r2SCAN meta-GGA run on Ti2GeH (I4/mcm) finished: magnetic moment = 0.00 μB per atom
r2SCAN meta-GGA run on Pb2Ga2S5 (Pna21) finished: shear modulus = 15 GPa, Young's modulus = 39 GPa
r2SCAN meta-GGA run on Zn2GeSiP4 (I-4) finished: formation energy = -0.35 eV per atom
r2SCAN+rVV10 run on Ca2SnSe4 (Cmmm) finished: density = 4.33 g/cm³, energy above competing phases = 51 meV/atom, cohesive energy = 4.15 eV/atom
r2SCAN meta-GGA run on Ba2Ti3O8 (P4bm) finished: volume = 16.6 Å³ per atom
DFT (PBEsol) run on B19 WIr (Pmma) finished: bulk modulus = 364 GPa
r2SCAN meta-GGA run on half-Heusler MgPdSb (F-43m) finished: root-mean-square Fermi velocity = 8.91 10⁵ m/s, plasma frequency along a = 6.33 eV, plasma frequency along b = 6.33 eV, plasma frequency along c = 6.33 eV
r2SCAN meta-GGA run on Cu2HgSiSe3S (Cm) finished: electronic permittivity by r2SCAN = 10.48
r2SCAN+U run on (311) Sr2MnZrO6 surface (Fm-3m) finished: surface energy = 1.58 J/m²
r2SCAN meta-GGA run on YMg4Cu (Cmmm) finished: shear modulus = 25 GPa, Young's modulus = 64 GPa
r2SCAN meta-GGA run on Ca3ZnGe3 (Imm2), spin-orbit: if heavy finished: phonon-limited resistivity at 300 K along the best direction in r2SCAN, with any correction for spin-orbit coupling = 41.12 μΩ cm, ratio of the highest to the lowest resistivity by direction in r2SCAN, with any correction for spin-orbit coupling = 7.07, phonon-limited resistivity at 77 K by Ziman's formula in r2SCAN, with any correction for spin-orbit coupling = 11.63 μΩ cm, rise of the phonon-limited resistivity with temperature at 300 K in r2SCAN, with any correction for spin-orbit coupling = 0.355 % per K, Drude lifetime of the electrons at 300 K in r2SCAN, with any correction for spin-orbit coupling = 11.0 fs, plasma energy in r2SCAN, with any correction for spin-orbit coupling = 2.59 eV
r2SCAN meta-GGA run on (001) Fe3Se4S2 surface (Pm), no spin (remark: may be polar) finished: surface energy = 1.16 J/m²
the Boltzmann equation for a metal (r2SCAN, scaled by Ziman's formula, with PBEsol's spin-orbit correction) run on Ti3Ir2In3 (P-62m) finished: phonon-limited resistivity at 77 K by Ziman's formula in r2SCAN, with any correction for spin-orbit coupling = 8.06 μΩ cm
DFT (PBEsol) run on HfFeCo4 (F-43m) finished: phonon-limited resistivity at 300 K along the best direction = 26.62 μΩ cm, mean spin polarisation of a current that phonons alone scatter = 77 %, size of the mean spin polarisation of a current that phonons alone scatter = 77 %, largest spin polarisation along any direction of a current that phonons alone scatter = 77 %
r2SCAN+rVV10 run on ScSe (scandium monoselenide) (P63/mmc) finished: magnetic moment = 0.00 μB per atom
AMSET without the carriers' screening of phonons (r2SCAN's bands fitted to HSE06's, with spin-orbit coupling) run on AgGa2AsSe2 (I-4m2) finished: mobility of electrons at 300 K by AMSET = 1173 cm²/(V s), peak power factor with electrons at 300 K by AMSET = 5.1 μW/(cm K²), Seebeck coefficient with 10¹⁹ electrons per cm³ at 300 K by AMSET = -75 μV/K, peak figure of merit with electrons at 300 K for an assumed lattice = 0.14, mobility of electrons at 300 K by AMSET along the second-best axis = 1314 cm²/(V s), rate at which polar phonons scatter electrons in the pure crystal at 300 K = 14.3 per ps
r2SCAN+rVV10 run on DyCl3 (dysprosium chloride) (Cmcm) finished: bulk modulus = 32 GPa
r2SCAN meta-GGA run on (301) LaMg4Ag2 surface (P42/mnm) finished: surface energy = 0.96 J/m²
r2SCAN meta-GGA run on Y2Zr2N3 (R-3m) finished: magnetic moment = 0.00 μB per atom
HSE06 hybrid DFT run on MgZr(BO3)2 (R-3) finished: magnetic moment = 0.00 μB per atom
optB86b-vdW run on Ca3SnSe4 (R-3m) finished: magnetic moment = 0.00 μB per atom
r2SCAN meta-GGA run on LaPS (Pnma) finished: magnetic moment = 0.00 μB per atom
HSE06 hybrid DFT run on BiMoO4 (Pna21) finished: calculated least direct gap = 1.37 eV, calculated band gap with spin-orbit coupling = 1.23 eV, density = 7.42 g/cm³, energy above competing phases = 40 meV/atom
HSE06+D3 run on In2GeS (I-42d) finished: highest vibration at Γ, without the longitudinal shift, in HSE06 = 263 cm⁻¹, scattering efficiency of the strongest Raman line above 50 cm⁻¹ in HSE06 = 10216.1 10⁻⁹ per cm and steradian, share of the strongest Raman line in the spectrum's area, in HSE06 = 56 %, scattering efficiency of all the Raman lines above 50 cm⁻¹, longitudinal ones aside, in HSE06 = 18270.4 10⁻⁹ per cm and steradian, frequency of the strongest Raman line in HSE06 = 146 cm⁻¹